First-principles data

Within PW91, monoclinic ordered NaSbTe$_{0.5}$Se$_{1.5}$ (Pm) (remark: doubtful) is found to have a hole mass (harmonic mean over directions) of 0.658 m_e.

An isolated sheet of monoclinic ordered MoS$_{0.5}$SeTe$_{0.5}$ (P2$_1$/m) (2 ML) was studied in PBE+D3(BJ), where its hole mass (harmonic mean over directions) equals 1.439 m_e.

Within DFT (LDA), an isolated sheet of gamma-gallium monoselenide (R3m) (1 layer thick) is found to have a hole mass (harmonic mean over directions) of 2.636 m_e.

monoclinic GeSiN$_2$O (Cc) was studied in DFT-PBE (remark: doubtful), where its hole mass (harmonic mean over directions) equals 5.685 m_e.

rhombohedral potassium tantalum oxide (R$\bar{3}$) was studied in BLYP, where its hole mass (harmonic mean over directions) equals 2.977 m_e.

orthorhombic ZnAl$_2$P$_2$I$_2$ (Fmm2) was studied in PBE+D3(BJ), where its hole mass (harmonic mean over directions) equals 0.656 m_e.

Within PBE+D3, monoclinic ordered LaAl$_{0.5}$Ga$_{0.5}$O$_3$ (C2/m) (remark: doubtful) is found to have a hole mass (harmonic mean over directions) of 1.496 m_e.

orthorhombic Li$_3$PSe$_2$S$_2$ (Fmm2) was studied in DFT-PBE, where its hole mass (harmonic mean over directions) equals 1.234 m_e and its energy of mixing from Li3PS4 and Li3PSe4 in the I-42m structure equals 5.215 meV/atom.

Within DFT-PBE, hexagonal ordered Mg$_{0.5}$Zn$_{0.5}$Se (P6$_3$mc) is found to have a hole mass (harmonic mean over directions) of 0.343 m_e, a shear modulus (Hill average) of 19.80 GPa, a Young's modulus (Hill average) of 52.54 GPa, an elastic constant C11 of 78.62 GPa and an elastic constant C12 of 39.24 GPa.

Within LDA (VWN), trigonal CdSn$_2$Cl$_6$ (cadmium tin chloride) (P$\bar{3}$1m) is found to have a hole mass (harmonic mean over directions) of 0.670 m_e.

Within PBE+D3(BJ), InGaSe2 (R3m) is found to have a hole mass (harmonic mean over directions) of 0.129 m_e, a shear modulus (Hill average) of 17.74 GPa, a Young's modulus (Hill average) of 44.32 GPa, an elastic constant C11 of 76.81 GPa and an elastic constant C12 of 22.40 GPa.

orthorhombic Ti$_2$N$_2$S (Cmc2$_1$) was studied in PBEsol+U (remark: doubtful), where its hole mass (harmonic mean over directions) equals 1.518 m_e.

An isolated sheet of ordered SnPtSe$_{2.5}$S$_{1.5}$ was studied in DFT (LDA), where its hole mass (harmonic mean over directions) equals 0.365 m_e and its energy of mixing from SnPtS4 and SnPtSe4 as such sheets equals 14.77 meV/atom.

Within RPBE+D3, tetragonal CdAlGaTe$_4$ (cadmium aluminum gallium telluride) (I$\bar{4}$) is found to have a hole mass (harmonic mean over directions) of 0.289 m_e.

Within rVV10, Sc2Ge2SeS4 (P3m1) is found to have a hole mass (harmonic mean over directions) of 0.716 m_e and a highest zone-centre vibration of the computed cell of 322.5 cm⁻¹.

A sheet of SnSSe (Pmn21) (1 layer) was studied in PBE+D3(BJ), where its hole mass (harmonic mean over directions) equals 0.495 m_e.

Hf2ZrS4Se2 (C2/m) was studied in DFT (LDA), where its hole mass (harmonic mean over directions) equals 0.456 m_e.

monoclinic ordered Hf$_{0.25}$Zr$_{0.75}$Se$_{1.75}$S$_{0.25}$ (C2) was studied in DFT (r2SCAN) (remark: doubtful), where its hole mass (harmonic mean over directions) equals 0.653 m_e.

orthorhombic Li$_6$Cl$_4$IBr (Cmmm) was studied in DFT (LDA), where its hole mass (harmonic mean over directions) equals 0.777 m_e, its shear modulus (Hill average) equals 23.60 GPa, its Young's modulus (Hill average) equals 57.66 GPa, its highest zone-centre vibration of the computed cell equals 422.2 cm⁻¹, its Poisson's ratio (Hill average) equals 0.221 and its longitudinal speed of sound in a polycrystal equals 4.687 km/s.

monoclinic Tl$_6$Al$_2$Ga$_4$S$_3$Se$_9$ (Cm) was studied in PBE+D3(BJ) (remark: doubtful: the gap is so narrow that the bands may be inverted), where its hole mass (harmonic mean over directions) equals 0.230 m_e.

Within vdW-DF-cx, monoclinic Sc$_3$AlIn$_2$N$_6$ (scandium aluminum indium nitride) (C2/m) is found to have a hole mass (harmonic mean over directions) of 0.695 m_e.

monoclinic InGaAlP$_3$ (indium gallium aluminum phosphide) (Cm) was studied in WC, where its hole mass (harmonic mean over directions) equals 0.240 m_e.

An isolated sheet of orthorhombic germanium(II) sulfide (Pnma) (2 ML) was studied in rev-vdW-DF2, where its hole mass (harmonic mean over directions) equals 1.380 m_e.

In2Ga2AlP4As (Cm) was studied in DFT-PBEsol, where its hole mass (harmonic mean over directions) equals 0.195 m_e and its energy of mixing from Ga4AlP4As and In4AlP4As in the Cm structure equals 12.94 meV/atom.